First-principles data

As1 S2 (C2) by r2SCAN+rVV10 and r2SCAN -> vibrational frequency with the highest IR intensity 313 cm^-1, integrated intensity of the strongest infrared absorption band 98.1 km/mol, IR intensity summed over all modes 566 km/mol, largest ωLO among the polar modes 493 cm^-1
N2 S1 Sr4 (Cmcm) by r²SCAN -> vibrational frequency with the highest IR intensity 188 cm^-1, integrated intensity of the strongest infrared absorption band 1759 km/mol, IR intensity summed over all modes 5550 km/mol, largest ωLO among the polar modes 458 cm^-1
NiAlCrO4 (nickel aluminum chromium oxide) (P4122) by r2SCAN+U and HSE06 -> vibrational frequency with the highest IR intensity 666 cm^-1, integrated intensity of the strongest infrared absorption band 1291 km/mol, IR intensity summed over all modes 4853 km/mol, largest ωLO among the polar modes 825 cm^-1
Ba1 O6 Te1 V1 (P-31c) by r2SCAN and HSE06 -> vibrational frequency with the highest IR intensity 355 cm^-1, integrated intensity of the strongest infrared absorption band 2051 km/mol, IR intensity summed over all modes 6677 km/mol, largest ωLO among the polar modes 723 cm^-1
IrAsP (P21/c) by r²SCAN -> vibrational frequency with the highest IR intensity 349 cm^-1, integrated intensity of the strongest infrared absorption band 230 km/mol, IR intensity summed over all modes 1281 km/mol, largest ωLO among the polar modes 462 cm^-1
K2InP2S7 (C2/m) by r2SCAN+rVV10 and r2SCAN -> vibrational frequency with the highest IR intensity 534 cm^-1, integrated intensity of the strongest infrared absorption band 1057 km/mol, IR intensity summed over all modes 3424 km/mol, largest ωLO among the polar modes 636 cm^-1
LiMgAlH6 (lithium magnesium aluminum hydride) (P321) by r²SCAN -> vibrational frequency with the highest IR intensity 736 cm^-1, integrated intensity of the strongest infrared absorption band 2998 km/mol, IR intensity summed over all modes 16306 km/mol, largest ωLO among the polar modes 1708 cm^-1
Bi4MgO8 (P-1) by r²SCAN -> vibrational frequency with the highest IR intensity 387 cm^-1, integrated intensity of the strongest infrared absorption band 1535 km/mol, IR intensity summed over all modes 13584 km/mol, largest ωLO among the polar modes 600 cm^-1
CuScAs2O7 (C2) by r²SCAN -> vibrational frequency with the highest IR intensity 792 cm^-1, integrated intensity of the strongest infrared absorption band 1513 km/mol, IR intensity summed over all modes 8379 km/mol, largest ωLO among the polar modes 987 cm^-1
berlinite (AlPO4) (P3121) by r²SCAN -> vibrational frequency with the highest IR intensity 1098 cm^-1, integrated intensity of the strongest infrared absorption band 1569 km/mol, IR intensity summed over all modes 4490 km/mol, largest ωLO among the polar modes 1245 cm^-1
alpha-BaZrF6 by r²SCAN -> vibrational frequency with the highest IR intensity 477 cm^-1, integrated intensity of the strongest infrared absorption band 447 km/mol, IR intensity summed over all modes 2371 km/mol, largest ωLO among the polar modes 586 cm^-1
ScAsS3 (Pnma) by r2SCAN+rVV10 and r2SCAN -> vibrational frequency with the highest IR intensity 218 cm^-1, integrated intensity of the strongest infrared absorption band 601 km/mol, IR intensity summed over all modes 2667 km/mol, largest ωLO among the polar modes 389 cm^-1
Eu2Sn2O7 (europium tin oxide) (Fd-3m) by r2SCAN and HSE06 -> vibrational frequency with the highest IR intensity 354 cm^-1, integrated intensity of the strongest infrared absorption band 4251 km/mol, IR intensity summed over all modes 7834 km/mol, largest ωLO among the polar modes 676 cm^-1
CaCrP2O7 (P-1) by r2SCAN+U and HSE06 -> vibrational frequency with the highest IR intensity 1080 cm^-1, integrated intensity of the strongest infrared absorption band 1303 km/mol, IR intensity summed over all modes 7625 km/mol, largest ωLO among the polar modes 1229 cm^-1
VSe (vanadium selenide) (P63/mmc) by r2SCAN and HSE06 -> vibrational frequency with the highest IR intensity 204 cm^-1, integrated intensity of the strongest infrared absorption band 108 km/mol, IR intensity summed over all modes 205 km/mol, largest ωLO among the polar modes 274 cm^-1
Ba1 O3 Si1 (R-3m) by r²SCAN -> vibrational frequency with the highest IR intensity 396 cm^-1, integrated intensity of the strongest infrared absorption band 1503 km/mol, IR intensity summed over all modes 4563 km/mol, largest ωLO among the polar modes 813 cm^-1
Ca2ZrO4 (Pbam) by r²SCAN -> vibrational frequency with the highest IR intensity 286 cm^-1, integrated intensity of the strongest infrared absorption band 1979 km/mol, IR intensity summed over all modes 6203 km/mol, largest ωLO among the polar modes 658 cm^-1
Ba7Ti2Nb4O21 (barium titanium niobium oxide) (R-3m) by r²SCAN -> vibrational frequency with the highest IR intensity 130 cm^-1, integrated intensity of the strongest infrared absorption band 8393 km/mol, IR intensity summed over all modes 45424 km/mol, largest ωLO among the polar modes 857 cm^-1
Cu2 Ge1 S2 Se2 Zn1 (Fmm2) by r²SCAN -> vibrational frequency with the highest IR intensity 272 cm^-1, integrated intensity of the strongest infrared absorption band 352 km/mol, IR intensity summed over all modes 1483 km/mol, largest ωLO among the polar modes 351 cm^-1
Ca6HfO8 (Fm-3m) by r²SCAN -> vibrational frequency with the highest IR intensity 291 cm^-1, integrated intensity of the strongest infrared absorption band 6552 km/mol, IR intensity summed over all modes 10553 km/mol, largest ωLO among the polar modes 588 cm^-1
Er2HfS5 (erbium hafnium sulfide) (Pnma) by r²SCAN -> vibrational frequency with the highest IR intensity 202 cm^-1, integrated intensity of the strongest infrared absorption band 964 km/mol, IR intensity summed over all modes 3775 km/mol, largest ωLO among the polar modes 374 cm^-1
SrCoAsO6 (P312) by r2SCAN+U and HSE06 -> vibrational frequency with the highest IR intensity 423 cm^-1, integrated intensity of the strongest infrared absorption band 2101 km/mol, IR intensity summed over all modes 7080 km/mol, largest ωLO among the polar modes 723 cm^-1
low-cristobalite GaPO4 by r²SCAN -> vibrational frequency with the highest IR intensity 1057 cm^-1, integrated intensity of the strongest infrared absorption band 1025 km/mol, IR intensity summed over all modes 4047 km/mol, largest ωLO among the polar modes 1209 cm^-1
NbO2 (P21/c) by PBEsol+U -> vibrational frequency with the highest IR intensity 415 cm^-1, integrated intensity of the strongest infrared absorption band 818 km/mol, IR intensity summed over all modes 3303 km/mol, largest ωLO among the polar modes 725 cm^-1
Ga1 In1 P2 S8 (P222) by r2SCAN+rVV10 and r2SCAN -> vibrational frequency with the highest IR intensity 378 cm^-1, integrated intensity of the strongest infrared absorption band 622 km/mol, IR intensity summed over all modes 3379 km/mol, largest ωLO among the polar modes 582 cm^-1
Er2ZnS4 (erbium zinc sulfide) (Pnma) by r²SCAN -> vibrational frequency with the highest IR intensity 203 cm^-1, integrated intensity of the strongest infrared absorption band 646 km/mol, IR intensity summed over all modes 3019 km/mol, largest ωLO among the polar modes 370 cm^-1
Ba2SrHf2O7 (I4/mmm) by r²SCAN -> vibrational frequency with the highest IR intensity 560 cm^-1, integrated intensity of the strongest infrared absorption band 2917 km/mol, IR intensity summed over all modes 12509 km/mol, largest ωLO among the polar modes 771 cm^-1
Ag1 B1 O2 (Cc) by r²SCAN -> vibrational frequency with the highest IR intensity 1326 cm^-1, integrated intensity of the strongest infrared absorption band 1623 km/mol, IR intensity summed over all modes 3260 km/mol, largest ωLO among the polar modes 1489 cm^-1
Ba3P14 (barium phosphide) (P21/c) by r²SCAN -> vibrational frequency with the highest IR intensity 96 cm^-1, integrated intensity of the strongest infrared absorption band 221 km/mol, IR intensity summed over all modes 1633 km/mol, largest ωLO among the polar modes 465 cm^-1
Ge1 O8 W1 Y2 (I-4) by r²SCAN -> vibrational frequency with the highest IR intensity 682 cm^-1, integrated intensity of the strongest infrared absorption band 2143 km/mol, IR intensity summed over all modes 10250 km/mol, largest ωLO among the polar modes 877 cm^-1
Mg2 O7 S2 (P-1) by r²SCAN -> vibrational frequency with the highest IR intensity 821 cm^-1, integrated intensity of the strongest infrared absorption band 873 km/mol, IR intensity summed over all modes 6595 km/mol, largest ωLO among the polar modes 1300 cm^-1
M-EuTaO4 by r2SCAN and HSE06 -> vibrational frequency with the highest IR intensity 525 cm^-1, integrated intensity of the strongest infrared absorption band 1485 km/mol, IR intensity summed over all modes 6560 km/mol, largest ωLO among the polar modes 831 cm^-1